DFT-r2SCAN gives K2ZnH4 (potassium zinc hydride) [Pnma] a cell volume per atom of 16.2 Å³ per atom.

DFT-r2SCAN predicts that intermetallic Ag8Sn3 [C2/m] has a cell volume per atom of 19.1 Å³ per atom.

r²SCAN+U predicts that NaLi2NpCl6 (sodium lithium neptunium chloride) [R3] has a cell volume per atom of 23.8 Å³ per atom.

DFT-r2SCAN predicts that Cu2MnSe4 (copper manganese selenide) [Imma] has a cell volume per atom of 19.8 Å³ per atom.